Simulation summary

Formula	Symmetry	System	Theory	Remark	Relative energy E_rel (reference: P21 ordering) [meV/atom]
SiGeO4	P1	P1 order with 62% unlike pairs	RPBE+D3	doubtful: it includes the strain energy of another functional's geometry	-21.54